DFT results

compound; space group; system; method; remark; result; lab value
Ga3BiTe2; I4/mmm; -; vdW-DF3-opt1; -; volume 25.3 Å³ per atom; -
AlIn6AsP2Sb4; Cm, monoclinic; -; r²SCAN; -; "density 5.251 g/cm³; mean distance to the nearest neighbour 2.630 Å; lattice constant a 19.20 Å; lattice constant b 4.414 Å; lattice constant c 10.76 Å; β of the conventional cell 111.7 °"; -
nickel monoaluminide; R-3m, rhombohedral; -; r2SCAN-L; -; "density of states within about 0.2 eV of the Fermi level 0.401 states/eV per atom; mean Fermi velocity 6.287 10⁵ m/s"; -
Nb6Al2MgC3; Cc, monoclinic; -; PBEsol; -; formation energy -0.50 eV per atom; -
Au2InBi2; P63/mmc; -; r²SCAN; -; theoretical band gap 0.00 eV; -
Hf2TaSe6; C2/m, monoclinic; -; PBEsol; -; density of states within about 0.2 eV of the Fermi level 0.315 states/eV per atom; -
GaMnSbS; R3m, rhombohedral; -; HSE06; not the ground state; magnetic moment 1.25 μB per atom; -
PbZr2P; P63/mmc, hexagonal; -; r²SCAN; -; formation energy -0.99 eV per atom; -
W2Ca3N6; I4/mmm, tetragonal; -1% biaxial strain in the (001) plane; SCAN; -; density of states within about 0.4 eV of the Fermi level 0.085 states/eV per atom; -
silver indium ditelluride; Pna21, orthorhombic; -; PBEsol; -; formation energy -0.21 eV per atom; AgInTe2 (I-42d): formation enthalpy = -123 kJ/mol
RuSrTeO6; P312, trigonal; -0.75% biaxial strain in the (0001) plane; LDA; -; largest spin moment on one atom 1.398 μB; -
CI2Se4; Pna21, orthorhombic; on the lattice of CBr2Se4; rVV10; doubtful: it relaxed to a cell whose proportions differ from the given one's by over 8%; theoretical band gap 1.03 eV; -
Sn4In3; C2/m, monoclinic; -; HSE06; doubtful: it includes the strain energy of another functional's geometry; formation energy 0.14 eV per atom; -
IrTaNb2O8; Imm2, orthorhombic; -; PET-OMat-S (machine-learned potential); -; volume 12.0 Å³ per atom; -
Rh3HfB; Pm-3m, cubic; on the lattice of LaRh3B; WC; -; theoretical band gap 0.00 eV; -
C42F28; P-1, triclinic; -; rVV10; -; "shear modulus (Hill average) 3.71 GPa; Young's modulus (Hill average) 10.13 GPa; Poisson's ratio (Hill average) 0.366"; -
ZrHfS3; C2/m, monoclinic; -; PBEsol; -; volume 19.3 Å³ per atom; -
Ti3ZrS8; P2/m, monoclinic; -; r2SCAN+D3(BJ); -; volume 20.6 Å³ per atom; -
Cr2VHfN2; Amm2, orthorhombic; on the lattice of HfVMo2N2; PBEsol; -; "mean distance to the nearest neighbour 2.019 Å; mean distance from the Cr site to its 3 nearest neighbours 2.078 Å"; -
Ag2Nb5; I4/mmm, tetragonal; +2.4% biaxial strain in the (110) plane; PET-OMat-S (machine-learned potential); -; "energy relative to the unstrained cell 9.123 meV/atom; mean in-plane stress, positive in tension 3.224 GPa"; -
Lu2PBi; P4/nmm, tetragonal; -; HSE06; doubtful: the cell is unstable against strain in DFT; "elastic constant C11 -358.8 GPa; elastic constant C12 481.6 GPa; elastic constant C13 31.82 GPa; elastic constant C33 86.53 GPa; elastic constant C44 6.15 GPa"; -
PtNiCo2W2Ti2; Cmmm, orthorhombic; +1% biaxial strain in the (001) plane; HSE06; -; density of states within about 0.2 eV of the Fermi level 0.610 states/eV per atom; -
Pt6TiCa; P4/mmm, tetragonal; -; r²SCAN; -; formation energy -0.81 eV per atom; -
Li2NbVS4; P-6m2; -; PBEsol; -; lowest optical phonon at the zone centre (negative if imaginary) 66.04 cm⁻¹; -